Simulation summary

Task: estimate the DFT (r2SCAN) result for GaBe₂LiTe₄ (No. 121).
Answer: bulk modulus B0 45 GPa

Task: estimate the harmonic phonons in HSE06 (as a correction to r2SCAN's) result for Sn₃TiO₈ (No. 71).
Answer: per-axis RMS thermal displacement of Ti atoms at 298 K from HSE06 0.064 angstrom and titanium phonon band centre (HSE06 hybrid functional) 291 cm-1

Task: estimate the DFT (r2SCAN) result for a (011)-oriented Al₅Cu₃Sc₂ surface (No. 36).
Answer: surface energy γ 1.64 J/m^2

Task: estimate the DFT (r2SCAN) result for Sr2GeO4 (P21/c).
Answer: calculated density 4.96 g/cm3, E_hull (compound itself excluded from the hull) -51 meV atom⁻¹ and cohesion energy 5.44 eV atom⁻¹

Q: What does DFT (r2SCAN) give for BiSc₂P (No. 166)?
A: The total magnetic moment per atom is 0.00 μB per atom.

Q: What does hybrid DFT (HSE06) give for AlScN₂ (No. 26)?
A: The volume is 12.1 Å³/atom.

Q: What does r2SCAN0 give for CuAsO₄ (No. 15)?
A: The electronic band gap at the r2SCAN0 level is 3.73 eV.

Task: estimate the DFT (r2SCAN) result for the (001) surface of Sr2SnO4 (P42/ncm).
Answer: surface energy γ 0.84 J/m^2

Q: What does r2SCAN+rVV10 with independent particles and HSE06's gap, at long wavelengths give for In₂MnNiO₆ (No. 14)?
A: The independent-particle birefringence Δn in the long-wavelength limit is 0.042 and the static refractive index in the independent-particle approximation is 2.39.

Task: estimate the Boltzmann equation in r2SCAN, with Ru's mass set to 90 result for RuSi2 (Cmce) (temperature: 300, mass of: Ru, mass: 90.0).
Answer: average lattice thermal conductivity at 300 K (BTE, r2SCAN) with the atomic mass of one element changed 21.01 W/m-K, phonon thermal conductivity κph in the highest-κ direction at 300 K, from the Boltzmann equation with r2SCAN and a modified mass for one element 22.26 W/m-K, κ_lat along the lowest-conductivity axis (T = 300 K, BTE, r²SCAN, mass of one atomic species changed) 20.06 W/m-K, ratio of maximum to minimum directional lattice thermal conductivity at 300 K from the Boltzmann transport equation with r2SCAN and an altered atomic mass for one element 1.11, isotopically pure average lattice thermal conductivity at 300 K (r2SCAN, BTE, one element's mass changed) 22.20 W/m-K and r²SCAN BTE mode-averaged phonon linewidth normalized by frequency at 300 K with mass substitution on one element 0.36 %

Q: What does strained cells' stresses (r2SCAN+rVV10) give for Cd₄HgTe₅ (No. 160) (temperature: 600, bands: hse06, carriers: holes, doping: 19)?
A: The longitudinal modulus M passed to AMSET is 61 GPa.

Task: estimate the the Bethe-Salpeter equation for an X-ray absorption spectrum (on r2SCAN's bands) result for CsMgPdF5 (Imma).
Answer: σ_abs at the first F K-edge XAS peak (BSE) 1.21 Mb

Q: What does r2SCAN+rVV10 give for MgZr5N6 (P-3m1)?
A: The calculated density is 6.62 g/cm3, the E_hull (compound itself excluded from the hull) is 39 meV atom⁻¹, the cohesion energy is 6.94 eV atom⁻¹ and the DOS(EF) is 0.26 per eV per atom.

Task: estimate the DFT (r2SCAN) result for Ta₃AlO₉ (No. 26).
Answer: volume 11.8 Å³/atom

Q: What does r2SCAN+U give for V₄Zn₂O₉ (No. 15) (remark: the magnetic order is undecided)?
A: The total magnetic moment per atom is 0.00 μB per atom.

Task: estimate the DFT (r2SCAN) result for α-Th.
Answer: bulk modulus B0 55 GPa
In experiments on it, the bulk modulus is 57.1 GPa (280 K, isothermal).

Task: estimate the hybrid DFT (HSE06) result for In₂ZnGeN₄ (No. 7).
Answer: calculated bandgap energy 1.63 eV

Q: What does DFT (r2SCAN) give for CuPt-ordered GaAlAs2 (R3m)?
A: The lattice thermal conductivity along the most conductive direction at 300 K (r2SCAN) is 46.25 W/m-K.

Task: estimate the phonons alone in r2SCAN, at 300 K result for RuV₂N (No. 194).
Answer: electron MFP at 300 K (r²SCAN, incl. SOC correction if any) 3.7 nm and phonon-limited electrical resistivity at 300 K 27.99 μΩ·cm

Q: What does DFT (r2SCAN) give for LiSr3RuO6 (R-3c)?
A: The heat of formation is -2.46 eV atom⁻¹.

Q: What does hybrid DFT (HSE06) give for Ca3Al2O6 (I4/mmm)?
A: The κL along the highest-κL direction (HSE06, 300 K) is 7.88 W/m-K.

Q: What does r2SCAN, for one domain at 0 K give for β-WLa₂O₆?
A: The magnitude of the longitudinal piezoelectric coefficient d33 along c is 0.0 pC/N.

Task: estimate the isotropic Eliashberg theory in r2SCAN result for ZnMg₃N (No. 221).
Answer: r2SCAN superconducting transition temperature from isotropic Eliashberg theory including any spin-orbit correction 0.4 K

Q: What does r2SCAN with the coupling to phonons give for L12 InAg₃?
A: The electronic heat capacity coefficient γel (r2SCAN functional) is 3.70 mJ/(mol K²).

Task: estimate the hybrid DFT (HSE06) result for V₈MgO₂₀ (No. 2).
Answer: calculated bandgap energy 1.58 eV

Task: estimate the r2SCAN+rVV10 result for the (0001) surface of CdI2-type GeI2 (P-3m1).
Answer: surface energy γ 0.11 J/m^2

Q: What does DFT (PBEsol) give for Cu₄Zr₃Si₂ (No. 189)?
A: The electron-phonon resistivity at 300 K is 80.4 μΩ·cm.

Task: estimate the r2SCAN+rVV10 result for BiBeHf (No. 63).
Answer: modulus of elasticity in shear 31 GPa and Young's modulus of elasticity 77 GPa

Q: What does hybrid DFT (HSE06) give for VCaO₂ (No. 141)?
A: The calculated bandgap energy is 3.41 eV.

Q: What does the Boltzmann equation for a metal (r2SCAN, scaled by Ziman's formula, with PBEsol's spin-orbit correction) give for Hg₂AcCa (No. 225)?
A: The Ziman resistivity ρe-ph at T = 77 K (r²SCAN plus SOC correction, if any) is 8.60 μΩ·cm.

Q: What does DFT (r2SCAN) give for Zn₂La (No. 74)?
A: The electron-phonon resistivity at 300 K is 81.7 μΩ·cm.

Q: What does hybrid DFT (HSE06) give for In₃AsP₂ (No. 9)?
A: The HSE06 lattice thermal conductivity in the a direction at 300 K from the phonon BTE is 40.73 W/m-K, the κL along b at 300 K (BTE, HSE06) is 37.02 W/m-K, the lattice thermal conductivity along the c axis at 300 K (BTE, HSE06) is 39.91 W/m-K, the mean free path above which phonons carry half of the heat at 300 K (Boltzmann transport, HSE06) is 952.7 nm, the isotropic average of κl at 300 K in the absence of isotopic disorder (HSE06 Boltzmann transport calculation) is 39.03 W/m-K and the 4ph share of the total scattering rate of heat-carrying phonons at 300 K (HSE06 phonon BTE) is 24.2 %.